YTi4N5 (P1) was studied in r2SCAN, where its E$_{form}$ equals -1.87 eV per atom. Within r2SCAN+rVV10, Sc$_2$TaS$_5$ (P$\bar{3}$) is found to have an E$_{form}$ of -1.76 eV per atom. Ni$_3$PdH (Pm$\bar{3}$m) was studied in PBEsol, where its E$_{form}$ equals -0.01 eV per atom. Ta$_4$CoN$_2$ (Cmcm) was studied in r2SCAN, where its E$_{form}$ equals -0.81 eV per atom. Within r2SCAN+U, La$_2$TbTiO$_6$ (Pmc2$_1$) is found to have an E$_{form}$ of -3.69 eV per atom. Sr$_2$GeO$_3$ (Pbca) was studied in r2SCAN, where its E$_{form}$ equals -2.51 eV per atom. Within r2SCAN, Ba2V2Se5 (P-1) is found to have an E$_{form}$ of -1.56 eV per atom. Ba$_2$MnAlN$_3$ (P1) was studied in r2SCAN, where its E$_{form}$ equals -0.75 eV per atom. Within r2SCAN, Mn$_{24}$Pd$_5$ (C2) is found to have an E$_{form}$ of -0.10 eV per atom. NiB$_8$ (Imma) was studied in r2SCAN, where its E$_{form}$ equals -0.01 eV per atom. Al$_2$MoO$_6$ (Pbcn) was studied in r2SCAN, where its E$_{form}$ equals -2.70 eV per atom. Within r2SCAN, barium gallate (Imm2) is found to have an E$_{form}$ of -2.43 eV per atom. Within r2SCAN, PtSc2O4 (Cmce) (no spin) is found to have an E$_{form}$ of -2.80 eV per atom. TaV$_4$CoGa$_4$ (P4/m) was studied in r2SCAN, where its E$_{form}$ equals -0.22 eV per atom. Au$_2$GeMoO$_6$ (C222$_1$) was studied in r2SCAN+rVV10, where its E$_{form}$ equals -1.31 eV per atom. AgAlTi2O6 (P31m) was studied in r2SCAN, where its E$_{form}$ equals -2.80 eV per atom. Zr2GeO2 (Cmcm) was studied in r2SCAN, where its E$_{form}$ equals -2.48 eV per atom. Within r2SCAN+rVV10, tellurium disulfide (Ama2) is found to have an E$_{form}$ of 0.07 eV per atom. Within r2SCAN, AgHg$_3$Si$_2$OF$_{13}$ (R3m) is found to have an E$_{form}$ of -2.29 eV per atom. Within r2SCAN+rVV10, BeGe$_2$P$_2$ (I$\bar{4}$m2) is found to have an E$_{form}$ of -0.24 eV per atom. HfInGa2 (P2/m) was studied in r2SCAN, where its E$_{form}$ equals -0.35 eV per atom. MgTaO$_3$ (P2$_1$/c) was studied in r2SCAN, where its E$_{form}$ equals -2.95 eV per atom. Sr$_2$Y$_2$Se$_5$ (Pnma) was studied in r2SCAN+rVV10, where its E$_{form}$ equals -2.28 eV per atom. Within r2SCAN, GaNbO$_2$ (P$\bar{6}$m2) is found to have an E$_{form}$ of -2.02 eV per atom.